Ge(100)-(2×1), with one F on each dimer atom, etch step F2(g) → F (on a further Ge and a further Ge) + F (on the site's own Ge), with the surface's Ge-Ge parted (the first reaction of F2 near the Ge-Ge back bond of (*Ge)GeF3; once the site has reacted with 2 F2), 1.28 nm² cell by rev-vdW-DF2//r2SCAN+rVV10 (remark: not checked against measurements) → energy change on adsorption of the intact reactant (negative if bound) -0.17 eV, product energy relative to the separated reactants -4.78 eV
(101) face of α-cristobalite (SiO2) bearing 4.9 single silanols (≡Si–OH) per square nanometre, reaction O-SiH3* + Me2NNH2 → O-SiH2(NHNMe2)* + H2 (co-reactant's ligand exchange; following O-H* + SiH3(NiPr2) → O-SiH3* + HNiPr2; the grafted Si is bonded to one O of the surface), 1.63 nm² supercell by r2SCAN+rVV10 (remark: not checked against measurements) → energy change on reactant adsorption (adsorbed minus separated) -0.95 eV, reaction energy after byproduct desorption, relative to the separated reactants -0.86 eV, net energy change from isolated reactants to isolated products at the most favorable site examined -1.21 eV, energy of the adsorbed products relative to the separated reactants, prior to desorption -0.96 eV, desorption energy of the gas-phase product 0.10 eV
NH2/NH-terminated β-Si3N4(0001) (6.0 NH2 nm⁻², 6.0 NH nm⁻²), reaction N-H* + Cu(dmap)2 → N-Cu(dmap)* + Hdmap (first ligand exchange; dmap = 1-dimethylamino-2-propoxo), 1.50 nm² surface cell by rev-vdW-DF2//r2SCAN+rVV10 (remark: not checked against measurements) → energy of adsorption before reaction, with negative values for bound states -0.77 eV, net reaction energy including product desorption, from separated reactants to separated products 0.42 eV, reaction energy for the lowest-energy site found, between separated reactants and separated products 0.09 eV, ΔE_rxn from the separated reactants to the adsorbed products, prior to desorption 0.15 eV, desorption energy of the gaseous product 0.27 eV
hydroxylated HfO2(-111) of the monoclinic phase, with 2.3 terminal and 2.3 bridging OH groups per nm², reaction O-H* + InCl3 → O-InCl2* + HCl (first ligand exchange), 1.31 nm² supercell by HSE06-D3(BJ)//r2SCAN+rVV10 (remark: not checked against measurements) → energy change on reactant adsorption (adsorbed minus separated) -2.95 eV, reaction energy after byproduct desorption, relative to the separated reactants -0.78 eV, net energy change from isolated reactants to isolated products at the most favorable site examined -1.08 eV, energy of the adsorbed products relative to the separated reactants, prior to desorption -1.13 eV, desorption energy of the gas-phase product 0.35 eV
H-covered Si(110), reaction GeH3SiH3(g) + H* → GeH3* + SiH4(g) (exchange with a surface group; the molecule's Ge atom gives one of its own H atoms to the leaving group, and takes the surface's) at a surface Si atom, 1.25 nm² cell by HSE06-D3(BJ)//r2SCAN+rVV10 with a ωB97M-V cluster correction (remark: not checked against measurements) → energy change on reactant adsorption (adsorbed minus separated) -0.31 eV, reaction energy after byproduct desorption, relative to the separated reactants -0.30 eV, energy of the adsorbed products relative to the separated reactants, prior to desorption -0.51 eV, desorption energy of the gas-phase product 0.21 eV
amorphous Al2O3 with 7.2×10¹⁴ OH/cm², reaction O-H* + AlMe3 → O-AlMe2* + CH4 (first ligand exchange), 1.11 nm² surface cell by rev-vdW-DF2//r2SCAN+rVV10 (remark: not checked against measurements; one patch of a glass that a learned potential made) → energy of adsorption before reaction, with negative values for bound states -1.62 eV, net reaction energy including product desorption, from separated reactants to separated products -3.10 eV, ΔE_rxn from the separated reactants to the adsorbed products, prior to desorption -3.29 eV, desorption energy of the gaseous product 0.19 eV
(0001) LaF3, ligand transfer F* + SiHCl3 → Cl* + SiHFCl2, which hands Cl to a top La atom (originally bonded to 9 F), 1.33 nm² surface cell by rev-vdW-DF2//r2SCAN+rVV10 (remark: not checked against measurements; other bonds change too) → energy of adsorption before the reaction step (negative if bound) -0.54 eV, reaction energy ΔE = E(separated products) − E(separated reactants) -0.55 eV, ΔE_rxn (separated reactants → adsorbed products, before desorption) -0.91 eV, product desorption energy 0.35 eV
clean (010)-oriented α-MoO3 slab, ligand transfer O* + SOF2 → O-SOF* + F*, which hands F to a top Mo atom (originally bonded to 6 O), 1.29 nm² surface cell by r2SCAN+rVV10 (remark: not checked against measurements; the slab may be too thin) → energy of adsorption before the reaction step (negative if bound) -0.28 eV, reaction energy relative to the separated reactants 0.27 eV